DFT results

As₃P (space group Cmcm) by DFT (r2SCAN) => volume 21 Å³/atom
Pd₅Cu₂Au₅ intermetallic (space group C2/m) by DFT (r2SCAN) => volume 15 Å³/atom
WFe₄Ni₁₅ intermetallic (space group P4/mmm) by DFT (r2SCAN) => volume 11 Å³/atom
potassium sodium copper chloride KNaCuCl₃ (space group Cmcm) by DFT (r2SCAN) => volume 24 Å³/atom